Calculated properties

We ran r²SCAN on an H that isn't a hydroxyl's at interstitial H (charge 0; with a neutral H atom or a hole on O) in amorphous InGaZnO4 (cooled at 3 K/ps) (remark: a learned potential made the glass; such forms are almost never the stable ones; most sites ionize in HSE06) and found that its isotropic ¹H hyperfine coupling (mean over the 5 sites where it's bonded to 2 Zn) is 804 MHz.

When a single O_Si defect 1.5 Å beneath the Si-terminated IrSi(011) surface (b < a < c setting, O relaxes off-site) is calculated with RPBE on rescaled rev-vdW-DF2 geometries (remark: the same calculation in rev-vdW-DF2 missed its lab check on pure metals; metastable, as the impurity lies lower away from the site), the substitution energy of O for Si (O referenced to gas-phase H$_{2}$O minus H$_{2}$, Si to solid Si) is 3.70 eV and the segregation energy relative to the equivalent site 4.5 Å below the surface (negative if this site is favored) is -1.45 eV.

We ran rev-vdW-DF2 on W in place of one Ni atom 0.1 Å below the Ni/Si-terminated NiSi(010) surface (axes b < a < c) and found that its perpendicular height of tungsten measured from the outermost atoms of the clean surface is 0.24 Å, its W off-centering distance is 0.49 Å, its nearest-neighbor W–Si distance is 2.40 Å, its nearest-neighbor W–Ni distance is 2.70 Å, its Bader effective charge of W is 0.12 e and its maximum atomic displacement d$_{max}$ in the host is 0.31 Å.

We ran r2SCAN+rVV10 on one HF molecule in amorphous Si$_{44}$N$_{62}$H$_{26}$ (a model of SiN:H at 20 at.% H concentration) (most stable location in one simulation box, center-to-nearest-atom distance in undisturbed glass: 2.12 Å, shortest contact: H···N 1.61 Å) (remark: not checked against measurements; the glass is a bond-switching model; for the intact gas, which may also react with the glass) and found that its E$_{sol}$ (vs. free gas, < 0 if bound) is -0.79 eV and its zero-point energy correction to the solution energy is 0.06 eV.

When Te on O's site in monoclinic ZrO2 [P21/c] (on the O site with 4 Zr neighbours at a mean 2.21 Å, net spin 1 μB at charge +3 and 0 μB at charge +2, in a metastable form at charge +2) is calculated with HISS (remark: it has rearranged away from the named sites; one charge is never the lowest (negative U)), the generalized coordinate change ΔQ, charge states +3/+2 is 3.36 amu^½ Å and the largest atom displacement on changing charge state, +3/+2 is 0.27 Å.

We ran r2SCAN + harmonic transition-state theory on an O monovacancy near the interface of Al$_{2}$O$_{3}$-capped, As-terminated In$_{0.5}$Ga$_{0.5}$As(001) (5.2 Å into the amorphous Al2O3 from interface 1, the upper As-terminated (001) face of In0.5Ga0.5As against Al2O3, total charge +1, reaction: H in the O vacancy → the vacancy + H on a nearby anion) (remark: one path at one site in one model; only H's modes are counted; no tunnelling; not checked against measurements) and found that its k$_{H}$/k$_{D}$ for the forward reaction at 125 °C is 1.9 and its k$_{H}$/k$_{D}$ for the forward reaction at 400 °C is 1.6.

We ran r2SCAN+rVV10 on an unsupported 6-cation-layer (100) slab cleaved from ferroelectric o-HfO$_{2}$ (Pca21) (polar c axis, 2 O replaced with F (2 F per O) on each face of a 25 Å² surface cell) (remark: not checked against measurements) and found that its average bond length of surface F bonded to 1 cation is 1.90 Å, its mean net atomic charge from Bader analysis for surface fluorine bound to 1 cation is -0.66 e, its mean bond distance from surface F to its 2 nearest-neighbor cations is 2.09 Å, its average Bader charge of surface F_2c is -0.73 e, its mean bond distance from surface O to its 3 nearest-neighbor cations is 2.11 Å and its average Bader charge of surface O_3c is -1.32 e.

When a single H$_{2}$O molecule on suspended single-layer h-BN containing a one-ring, six-atom vacancy with 6 singly H-terminated edge atoms is calculated with HSE06-D3(BJ) on r2SCAN+rVV10 geometries (remark: r2SCAN+rVV10 missed its lab check on the few such cases measured; partly strain, at r2SCAN+rVV10's lattice constant), the energy of the penetration transition state with respect to the free gas is 0.88 eV and the energy barrier E$_{b}$ for crossing the membrane from the physisorption well is 1.03 eV.

When CH3CH2C(O)CHCCHC* on Ru(0001) is calculated with rev-vdW-DF2 (remark: this method missed its lab check), the formation energy relative to CH$_{4}$(g), H$_{2}$O(g) and H$_{2}$(g) is 5.44 eV.

When an S vacancy near the interface of an amorphous HfO$_{2}$ layer on a WS$_{2}$ monolayer (1.5 Å from interface 1 on the monolayer WS$_{2}$ side, 3-fold W-coordinated site) is calculated with HISS (remark: one site in one model; shallow levels aren't counted), the stable charge state with the Fermi level at the VBM of monolayer WS$_{2}$ is 0.00 e and the stable charge state with the Fermi level at the conduction band minimum of monolayer WS$_{2}$ is -1 e.

When the etch step *PtF + *F → PtF2(g) (the Pt is an adatom, and takes F from the terrace) on Pt(111) with a terrace F coverage of 3.7 nm⁻² (surface area of 1.07 nm² per cell) is calculated with rev-vdW-DF2//r2SCAN+rVV10 (remark: not checked against measurements; its electronic state is in doubt), the reaction energy to the most stable adsorbed product state found is -0.26 eV.

We ran LAK + Boltzmann transport with a constant mean free path on L12 Al$_{3}$Li (r2SCAN-relaxed structure) (remark: not checked against measurements) and found that its Δρ$_{⊥}$/ρ$_{0}$ (orbital, averaged over three axes, Bλ = 100 T·nm) is 0.64 %, its Δρ$_{⊥}$/ρ$_{0}$ (orbital, averaged over three axes, Bλ = 1000 T·nm) is 25 %, its orbital magnetoresistance with field parallel to current (average of three axes, B times mean free path = 100 T nm) is 0.23 % and its orbital magnetoresistance with field parallel to current (average of three axes, B times mean free path = 1000 T nm) is 7.4 %.

We ran LAK ΔSCF on r2SCAN geometries on a Ga atom (neighbours O at 1.85, 1.87, 1.89, 2.05 and 2.06 Å; nearest metal Zn at 2.90 Å) in amorphous In-Ga-Zn oxide (In:Ga:Zn = 3:1:1) (defect-free, quenched sample 3) (remark: not checked against measurements; a learned potential made the glass) and found that its XPS chemical shift ΔE$_{b}$ of the Ga 2p level relative to its mean in the defect-free film is 0.08 eV.

We ran ωB97M-V//ωB97X-D3(BJ) on the removal of CH$_{3}$ from gaseous HNiPr$_{2}$ to leave CH$_{3}$CHNHCH(CH$_{3}$)$_{2}$ (parent molecule: diisopropylamine) (remark: not checked against measurements) and found that its BDE(0 K) is 3.40 eV.

We ran B2GP-PLYP-D3(BJ)//ωB97X-D3(BJ) on the gas-phase dissociative ionization e⁻ + GeH(OMe) → GeH + OCH3⁺ (rearranged) + 2 e⁻ (remark: not checked against measurements) and found that its thermodynamic threshold energy at 0 K is 11.00 eV.

When the reaction Hf(NMe2)4 → C8H23HfN4* + H* (by C-H scission; Hf(NMe2)4 = tetrakis(dimethylamido)hafnium) at a full inhibitor layer of ethanethiol (bound by EtSH → C2H5S* + ½ H2; 6.1 per nm²), less one molecule per cell, on bare W(110) (1.48 nm² cell, gas at 10 Pa) is calculated with transition-state theory on rev-vdW-DF2//r2SCAN+rVV10 (remark: not checked against measurements; the inhibitors move aside, over an unknown barrier; with estimated vibrations), the activation energy for reaction out of the adsorbed state from the Arrhenius equation at 250 °C is 0.88 eV, the base-10 logarithm of the unimolecular rate constant from the adsorbed state in s⁻¹ at 250 °C is 0.0, the base-10 logarithm of the reverse rate coefficient in s⁻¹ at 250 °C is 3.5 and the log10 of the reactive uptake coefficient at 250 °C is -15.6.

When the reaction CH3* + H* → CH4(g) (recombinative desorption) at two bonded surface atoms (Si-CH3 and C-H) on 4H-SiC(11-20), otherwise H-terminated (A = 1.07 nm² per surface cell) is calculated with transition-state theory on ωB97M-V//r2SCAN+rVV10 (remark: r2SCAN+rVV10 missed its lab check on barriers), the log10 of the rate constant in s⁻¹ at 1100 °C is 0.5, the log10 of the rate constant in s⁻¹ at 1350 °C is 2.6 and the log10 of the rate constant in s⁻¹ at 1600 °C is 4.1.

We ran r2SCAN+rVV10 on the reaction H* + H* → H2(g) (recombinative desorption) with one atom from each of two neighbouring top atoms that aren't dimerised (SiH-H and SiH-H) on biaxially strained H-covered Si(001)-(2×1), ε = +3.0% (A = 2.51 nm² per surface cell) and found that its zero-point correction to the activation barrier is -0.16 eV and its change in the reaction energy on including ZPE, with the products fully separated is -0.14 eV.

When an individual Cu ad-atom on Cu(111) whose topmost layer has one in four atoms replaced by Mg is calculated with transition-state theory on RPBE with r2SCAN+rVV10's prefactor (remark: not checked against measurements; the added element's arrangement is assumed; the prefactor is assumed, and may be tenfold off), the atomic exchange rate per path, adatom with surface atom, at 25 °C is 75 s⁻¹, the atomic exchange rate per path, adatom with surface atom, at 100 °C is 12000 s⁻¹, the atomic exchange rate per path, adatom with surface atom, at 250 °C is 3.6e+06 s⁻¹ and the atomic exchange rate per path, adatom with surface atom, at 400 °C is 8.6e+07 s⁻¹.

We ran RPBE on rescaled r2SCAN geometries on a free-standing 1.21 nm diameter [2-1-10] nanowire of MoP [P-6m2] (26 atoms per repeat, as Mo13P13) (remark: functionals differ widely on its moments) and found that its density of states at the Fermi level is 0.904 states/(eV atom).

We ran rev-vdW-DF2 on gaseous GaC10H21N2, the monomer of Ga2(C8H15N2)2(Me)4 (C8H15N2 has SMILES CC(C)(C)N=C1CCC[N-]1) (from the crystal with space group P21/c, 4 formula units per primitive cell, hypothetical packing copied from the Al analogue) and found that its dipole moment μ is 2.58 D.

When a Ga atom (bonded to 4 N at 1.95 to 1.96 Å; 6.0 Å into the Al0.25Ga0.75N from the interface at the Ga face (0001) of Al0.25Ga0.75N) in a stack of Al$_{2}$O$_{3}$/Al$_{0.25}$Ga$_{0.75}$N(0001) interface is calculated with r2SCAN ΔSCF on HSE06 geometries (remark: atoms' shifts narrowly missed their lab check; one small model of the interface; the glass has partly ordered), the Ga 2p BE shift (reference: mean peak position inside the Al$_{0.25}$Ga$_{0.75}$N) is 0.00 eV.

When an O atom (bonded to 2 Ga and 2 Zn; 3.70 Å from the defect) at interstitial H (charge -1; as a hydroxyl; nearest metals Zn at 2.4 Å, Ga at 2.4 Å, Zn at 2.6 Å, Ga at 2.9 Å and Zn at 3.2 Å) in amorphous In-Ga-Zn oxide (In:Ga:Zn = 1:3:6) is calculated with r²SCAN (remark: such values missed their lab check; a learned potential made the glass; it may ionize in a larger cell; metals trap two of the electrons, and in HSE06 such forms are almost never as stable as charge +1; the sign means little, as η is near 1), the ¹⁷O QCC (C_Q) is -2.50 MHz and the EFG asymmetry parameter η is 0.92.

We ran CCSD(T)//ωB97X-D3(BJ) on the gas-phase ion-pair formation e⁻ + RuH(CO)3 → RuH(CO)2⁻ + CO⁺ + e⁻ (remark: not checked against measurements) and found that its thermodynamic threshold energy at 0 K is 13.58 eV.

When the electron-induced loss of a singly charged oxygen cation from gas-phase FSO$_{3}$H leaving neutral HOSFO and 2 free electrons (parent molecule: fluorosulfonic acid) is calculated with CCSD(T)//ωB97X-D3(BJ) (remark: not checked against measurements), the thermodynamic threshold energy at 0 K is 17.83 eV.

When the isolated neutral V–Re diatomic system (μ < 0 if Re is δ−, lowest-energy electronic solution found) is calculated with scalar-relativistic r2SCAN, the dipole at 1.3 Å internuclear separation is -2.96 D, the dipole at 1.4 Å internuclear separation is -2.85 D, the dipole at 1.5 Å internuclear separation is -2.76 D, the dipole at 1.6 Å internuclear separation is -2.71 D and the dipole at 1.8 Å internuclear separation is -2.49 D.

When the reaction Si-N + H2O → Si-OH + H-N of one molecule with one Si-N bond in amorphous SiBCN containing 8 atomic percent hydrogen (modeled as Si$_{28}$B$_{24}$N$_{54}$C$_{8}$H$_{10}$) (at one 1.81 Å bond picked for a low product, with the attacked Si bonded to 4 N, and the leaving N to 2 B and 1 Si at angles of 98° and 110° to the bond) is calculated with r2SCAN+rVV10 (remark: the glass is a bond-switching model; this glass's gap and easiest reactions may be those of defects), the calculated Γ-point band gap of the cell before the molecule is introduced is 2.25 eV.

When an isolated pair of neutral Cr and Ta atoms (lowest electronic state found, spin-unrestricted) is calculated with scalar-relativistic CCSD(T) (remark: unlike r2SCAN's), the number of spin-up minus spin-down electrons with the atoms 0.4 Å apart is 1.

We ran r2SCAN+rVV10 on H2O2 adsorbed on a free monolayer of MoS2, with one top S in 16 missing (coverage 0.72 per nm², intact) (remark: at best metastable, as a reacted form is lower in r2SCAN+rVV10) and found that its surface deformation energy is 0.00 eV, its ΔE$_{def}$ of the adsorbate is 0.00 eV, its adsorbate-surface interaction energy E$_{int}$ at the adsorbed geometry is -0.30 eV, its nonlocal dispersion component of E$_{ads}$ is -0.15 eV, its ΔZPE of adsorption is 0.02 eV and its ω$_{max}$ of the adsorbate (harmonic) is 3694 cm⁻¹.

We ran B3LYP-D4/C-PCM with no outer waters on [Mn(NH$_{3}$)$_{3}$(OH)(H$_{2}$O)]⁺ in aqueous solution (trigonal bipyramidal, sextet) and found that its bond distance d(O–H) for the H with the most positive atomic charge is 0.970 Å, its E$_{ZPE}$ is 386.7 kJ/mol and its Mn coordination number is 5.

We ran r2SCAN+rVV10 on one In atom on free-standing graphene with a six-atom hole (one ring) whose 6 rim atoms are replaced by O (where it lands) (remark: this method missed its lab check) and found that its normal distance to the central plane of the 2D layer is 0.45 Å.

We ran scalar-relativistic PBE0 on the isolated neutral Ga–Bi diatomic system (lowest state found, impact parameter b = 0, vs. E$_{cm}$) (remark: not checked against measurements; lacks spin-orbit coupling, which matters here) and found that its apsis of the collision at 1 eV is 2.021 Å, its apsis of the collision at 3 eV is 1.890 Å, its apsis of the collision at 10 eV is 1.671 Å, its apsis of the collision at 30 eV is 1.433 Å and its apsis of the collision at 100 eV is 1.164 Å.